According to ωB97M-V//ωB97X-D3(BJ), the gas-phase dissociation CF3CF2CHF2⁻ (much stretched) → CHF2CF2⁻ + CF3 (parent molecule: 1,1,1,2,2,3,3-heptafluoropropane) (remark: not checked against measurements; the ion is at best metastable) has a reaction energy for dissociation at 0 K of 2.20 eV.
At the ωB97M-V//ωB97X-D3(BJ) level, the Cl⁻ + SbHCl dissociation channel of isolated SbHCl2⁻ (remark: not checked against measurements) shows a reaction energy for dissociation at 0 K of 1.52 eV.
According to ωB97M-V//ωB97X-D3(BJ), the dissociation of gas-phase SiCl2BrI⁺ into SiClBrI⁺ and Cl (remark: not checked against measurements) has a reaction energy for dissociation at 0 K of 2.25 eV.
At the ωB97M-V//ωB97X-D3(BJ) level, the gas-phase dissociation InH(OMe)2⁻ → InH(OMe)⁻ + OCH3 (remark: not checked against measurements) shows a reaction energy for dissociation at 0 K of 2.25 eV.
According to ωB97M-V//ωB97X-D3(BJ), the gas-phase dissociation MoO2Cl(NEtMe)⁻ → MoO2Cl + NEtMe⁻ (remark: not checked against measurements) has a reaction energy for dissociation at 0 K of 4.76 eV.
According to ωB97M-V//ωB97X-D3(BJ), the gas-phase dissociation Zr(OMe)3(SMe)⁻ → Zr(OMe)3 + SMe⁻ (remark: not checked against measurements; the ion is at best metastable; a dipole-bound anion wouldn't show in this basis) has a reaction energy for dissociation at 0 K of 1.73 eV.
At the ωB97M-V//ωB97X-D3(BJ) level, the gas-phase dissociation Ta(NtBu)(NEt2)3⁻ → Ta(NEt2)3⁻ + NtBu (remark: not checked against measurements; the double hybrid and the other functionals disagree; the ion is at best metastable) shows a reaction energy for dissociation at 0 K of 6.05 eV.
At the ωB97M-V//ωB97X-D3(BJ) level, the gas-phase dissociation Ru(allyl)(cod)⁺ → Ru(allyl)⁺ + cod (cod: 1,5-cyclooctadiene) (remark: not checked against measurements) shows a reaction energy for dissociation at 0 K of 3.22 eV.
At the ωB97M-V//ωB97X-D3(BJ) level, the gas-phase dissociation MoO2Cl(NMe2)⁻ → MoO2(NMe2) + Cl⁻ (remark: not checked against measurements) shows a reaction energy for dissociation at 0 K of 2.46 eV.
According to ωB97M-V//ωB97X-D3(BJ), the dissociation of gas-phase WO2Cl2⁺ into WOCl2⁺ and O (remark: not checked against measurements) has a reaction energy for dissociation at 0 K of 4.16 eV.
According to ωB97M-V//ωB97X-D3(BJ), the gas-phase dissociation Cu(vtms)⁺ (rearranged) → Cu⁺ + SiMe3(vinyl) (vtms: vinyltrimethylsilane) (remark: not checked against measurements) has a reaction energy for dissociation at 0 K of 2.75 eV.
According to ωB97M-V//ωB97X-D3(BJ), the gas-phase dissociation Ta(NtBu)⁻ → Ta⁻ + NtBu (remark: not checked against measurements; an atom's spin-orbit lowering may be too small) has a reaction energy for dissociation at 0 K of 6.14 eV.